Computed values

In-Ga-Zn oxide (amorphous, 2:2:1 metal atomic ratio), O atom (neighbours Ga at 1.81 Å (which has 4 O), Ga at 1.95 Å (5 O), Zn at 2.08 Å (5 O)), quenched structure 6, no defects, broadening of 1 eV, energy axis shifted so the ZnO peak matches experiment by r²SCAN with a full core hole (remark: not checked against measurements; a learned potential made the glass) → peak cross-section of the O K-edge absorption (1st of 2 peaks) 1.17 Mb, peak cross-section of the O K-edge absorption (2nd of 2 peaks) 0.56 Mb
a-InGaZnO₄ cooled at a rate of 270 × 10¹² K/s, O atom (neighbours Ga at 1.81 Å (which has 4 O), In at 2.09 Å (6 O), In at 2.14 Å (6 O)), quenched structure 6, no defects, broadening of 1 eV, energy axis shifted so the ZnO peak matches experiment by LAK with a full core hole on r²SCAN geometries (remark: not checked against measurements; a learned potential made the glass) → peak cross-section of the O K-edge absorption (1st of 3 peaks) 1.10 Mb, peak cross-section of the O K-edge absorption (2nd of 3 peaks) 0.70 Mb, peak cross-section of the O K-edge absorption (3rd of 3 peaks) 0.74 Mb
In-Ga-Zn oxide (amorphous, 5:1:6 metal atomic ratio), O atom (neighbours Zn at 1.90 Å (which has 4 O), Zn at 1.90 Å (4 O), Zn at 2.00 Å (4 O), Zn at 2.05 Å (4 O)), quenched structure 6, no defects, broadening of 1 eV, energy axis shifted so the ZnO peak matches experiment by r²SCAN with half a core hole (remark: not checked against measurements; a learned potential made the glass) → peak cross-section of the O K-edge absorption (1st of 4 peaks) 0.98 Mb, peak cross-section of the O K-edge absorption (2nd of 4 peaks) 1.18 Mb, peak cross-section of the O K-edge absorption (3rd of 4 peaks) 0.53 Mb, peak cross-section of the O K-edge absorption (4th of 4 peaks) 0.56 Mb
In-Ga-Zn oxide (amorphous, 1:4:1 metal atomic ratio), O atom (neighbours Ga at 1.84 Å (which has 4 O), Zn at 1.88 Å (4 O), Ga at 1.93 Å (5 O)), quenched structure 4, no defects, broadening of 1 eV, energy axis shifted so the ZnO peak matches experiment by LAK with a full core hole on r²SCAN geometries (remark: not checked against measurements; a learned potential made the glass) → peak cross-section of the O K-edge absorption (1st of 4 peaks) 1.10 Mb, peak cross-section of the O K-edge absorption (2nd of 4 peaks) 1.00 Mb, peak cross-section of the O K-edge absorption (3rd of 4 peaks) 0.56 Mb, peak cross-section of the O K-edge absorption (4th of 4 peaks) 0.44 Mb
amorphous In-Ga mixed oxide with a molar In-to-Ga ratio of 3:1, O atom (neighbours Ga at 2.02 Å (which has 5 O), In at 2.08 Å (6 O), In at 2.14 Å (6 O), In at 2.64 Å (6 O)), quenched structure 5, no defects, broadening of 1 eV, energy axis shifted so the ZnO peak matches experiment by LAK with a full core hole on r²SCAN geometries (remark: not checked against measurements; a learned potential made the glass) → peak cross-section of the O K-edge absorption (1st of 2 peaks) 0.90 Mb, peak cross-section of the O K-edge absorption (2nd of 2 peaks) 0.83 Mb
In-Ga-Zn oxide (amorphous, 1:3:6 metal atomic ratio), O atom (neighbours Zn at 1.96 Å (which has 4 O), Zn at 1.97 Å (4 O), Ga at 2.01 Å (5 O), In at 2.13 Å (5 O)), quenched structure 5, no defects, broadening of 1 eV, energy axis shifted so the ZnO peak matches experiment by r²SCAN with half a core hole (remark: not checked against measurements; a learned potential made the glass) → peak cross-section of the O K-edge absorption (1st of 4 peaks) 1.12 Mb, peak cross-section of the O K-edge absorption (2nd of 4 peaks) 0.86 Mb, peak cross-section of the O K-edge absorption (3rd of 4 peaks) 0.75 Mb, peak cross-section of the O K-edge absorption (4th of 4 peaks) 0.49 Mb
amorphous In-Zn mixed oxide with a molar In-to-Zn ratio of 1:5, O atom (of a hydroxyl; neighbours Zn at 1.99 Å (which has 5 O), Zn at 2.03 Å (4 O), Zn at 2.15 Å (5 O); H at 0.967 Å; 0.97 Å from the defect) at interstitial H (charge +1; as a hydroxyl; nearest metals Zn at 2.2 Å, Zn at 2.3 Å, Zn at 2.5 Å, Zn at 2.8 Å and Zn at 2.9 Å), 1 eV broadening, energies calibrated against the measured ZnO peak by r²SCAN with a full core hole (remark: not checked against measurements; a learned potential made the glass) → peak cross-section of the O K-edge absorption (1st of 5 peaks) 0.56 Mb, peak cross-section of the O K-edge absorption (2nd of 5 peaks) 0.84 Mb, peak cross-section of the O K-edge absorption (3rd of 5 peaks) 1.16 Mb, peak cross-section of the O K-edge absorption (4th of 5 peaks) 0.63 Mb, peak cross-section of the O K-edge absorption (5th of 5 peaks) 0.48 Mb
In-Ga-Zn oxide (amorphous, 2:1:3 metal atomic ratio), O atom (of a hydroxyl; neighbours Zn at 1.98 Å (which has 4 O), Zn at 2.00 Å (4 O), Zn at 2.09 Å (4 O); H at 1.022 Å; 1.02 Å from the defect) at interstitial H (charge +1; as a hydroxyl; nearest metals Zn at 2.3 Å, Zn at 2.3 Å, Zn at 2.7 Å, Zn at 2.7 Å and Ga at 2.8 Å), 1 eV broadening, energies calibrated against the measured ZnO peak by LAK with a full core hole on r²SCAN geometries (remark: not checked against measurements; a learned potential made the glass) → peak cross-section of the O K-edge absorption (1st of 2 peaks) 1.08 Mb, peak cross-section of the O K-edge absorption (2nd of 2 peaks) 1.13 Mb
amorphous Ga-Zn mixed oxide with a molar Ga-to-Zn ratio of 5:1, O atom (neighbours Ga at 1.82 Å (which has 4 O), Ga at 1.92 Å (5 O), Ga at 1.98 Å (5 O)), quenched structure 6, no defects, broadening of 1 eV, energy axis shifted so the ZnO peak matches experiment by LAK with a full core hole on r²SCAN geometries (remark: not checked against measurements; a learned potential made the glass) → peak cross-section of the O K-edge absorption (1st of 3 peaks) 1.08 Mb, peak cross-section of the O K-edge absorption (2nd of 3 peaks) 0.88 Mb, peak cross-section of the O K-edge absorption (3rd of 3 peaks) 0.52 Mb
amorphous In-Zn mixed oxide with a molar In-to-Zn ratio of 1:1, O atom (neighbours Zn at 1.95 Å (which has 4 O), In at 2.07 Å (5 O), In at 2.13 Å (5 O); 3.56 Å from the defect) at an O vacancy (charge 0; the missing O was bonded to 1 In and 3 Zn; nearest metals In at 1.5 Å, Zn at 1.9 Å, Zn at 2.2 Å, Zn at 2.9 Å and Zn at 3.3 Å), 1 eV broadening, energies calibrated against the measured ZnO peak by LAK with a full core hole on r²SCAN geometries (remark: not checked against measurements; a learned potential made the glass) → peak cross-section of the O K-edge absorption (1st of 3 peaks) 0.85 Mb, peak cross-section of the O K-edge absorption (2nd of 3 peaks) 0.65 Mb, peak cross-section of the O K-edge absorption (3rd of 3 peaks) 0.47 Mb
Ga₂O₃ with an amorphous structure, O atom (neighbours Ga at 1.83 Å (which has 4 O), Ga at 1.85 Å (4 O), Ga at 2.01 Å (5 O)), quenched structure 8, no defects, broadening of 1 eV, energy axis shifted so the ZnO peak matches experiment by LAK with a full core hole on r²SCAN geometries (remark: not checked against measurements; a learned potential made the glass) → peak cross-section of the O K-edge absorption (1st of 2 peaks) 1.42 Mb, peak cross-section of the O K-edge absorption (2nd of 2 peaks) 0.90 Mb
amorphous Ga-Zn mixed oxide with a molar Ga-to-Zn ratio of 1:5, O atom (of a hydroxyl; neighbours Ga at 1.90 Å (which has 4 O), Zn at 2.08 Å (4 O), Zn at 2.26 Å (5 O); H at 1.012 Å; 1.01 Å from the defect) at interstitial H (charge +1; as a hydroxyl; nearest metals Ga at 2.4 Å, Zn at 2.4 Å, Zn at 2.5 Å, Ga at 2.6 Å and Zn at 2.7 Å), 1 eV broadening, energies calibrated against the measured ZnO peak by LAK with a full core hole on r²SCAN geometries (remark: not checked against measurements; a learned potential made the glass) → peak cross-section of the O K-edge absorption (1st of 2 peaks) 1.28 Mb, peak cross-section of the O K-edge absorption (2nd of 2 peaks) 1.31 Mb